DFT results

Q: What does r2SCAN+rVV10 give for a shorted capacitor of tetragonal (P4mm) PbZr0.5Ti0.5O3 (001) between Ni(001) electrodes (16 cation planes thick, ending in (Zr,Ti)O2 below and PbO above, ordered alloy, fcc Ni strained to fit the film, single domain, polarized away from the top interface, planes counted from the interface that the polarization points away from) (remark: not checked against measurements; an interface reacted)?
A: The average atoms-in-molecules (AIM) charge per cation in cation layer 13 is 1.40 e, the average atoms-in-molecules (AIM) charge per cation in cation layer 14 is 2.46 e, the average atoms-in-molecules (AIM) charge per cation in cation layer 15 is 1.35 e and the average atoms-in-molecules (AIM) charge per cation in cation layer 16 is 2.16 e.

Task: estimate the r2SCAN+rVV10 result for a metal–ferroelectric–metal stack (P4mm PbZr$_{0.5}$Ti$_{0.5}$O$_3$ (001) film, RhAl (001) electrodes with Rh termination, short-circuited) (17 cation planes thick, ending in PbO, ordered alloy, CsCl-type RhAl strained to fit the film, abrupt single-domain model, planes counted from the interface that the polarization points away from) (remark: not checked against measurements; the electrode is strained by up to 5.2%).
Answer: average atoms-in-molecules (AIM) charge per cation in cation layer 13 1.40 e, average atoms-in-molecules (AIM) charge per cation in cation layer 14 2.46 e, average atoms-in-molecules (AIM) charge per cation in cation layer 15 1.40 e, average atoms-in-molecules (AIM) charge per cation in cation layer 16 2.45 e and average atoms-in-molecules (AIM) charge per cation in cation layer 17 0.97 e

Q: What does r2SCAN+rVV10 give for a shorted capacitor of tetragonal (P4mm) BaTiO3 (001) on SrO-ended SrRuO3(001) and under SrO-ended SrMoO3(001) (17 cation planes thick, ending in TiO2, cubic perovskite SrRuO3 and cubic perovskite SrMoO3 strained to fit the film, abrupt single-domain model, polarized away from the top interface, reached by spontaneous reversal from the opposite polarity, planes counted from the interface that the polarization points away from) (remark: not checked against measurements)?
A: The average atoms-in-molecules (AIM) charge per cation in cation layer 13 is 2.29 e, the average atoms-in-molecules (AIM) charge per cation in cation layer 14 is 1.56 e, the average atoms-in-molecules (AIM) charge per cation in cation layer 15 is 2.29 e, the average atoms-in-molecules (AIM) charge per cation in cation layer 16 is 1.56 e and the average atoms-in-molecules (AIM) charge per cation in cation layer 17 is 2.28 e.

Task: estimate the r2SCAN+rVV10 result for a T-phase (P4mm) BaTiO$_3$ (001) layer between two grounded Fe (001) contacts (16 cation planes thick, ending in TiO2 below and BaO above, bcc Fe strained to fit the film, abrupt single-domain model, polarized away from the top interface, reached by spontaneous reversal from the opposite polarity, planes counted from the interface that the polarization points away from) (remark: not checked against measurements).
Answer: average atoms-in-molecules (AIM) charge per cation in cation layer 13 1.56 e, average atoms-in-molecules (AIM) charge per cation in cation layer 14 2.28 e, average atoms-in-molecules (AIM) charge per cation in cation layer 15 1.57 e and average atoms-in-molecules (AIM) charge per cation in cation layer 16 1.94 e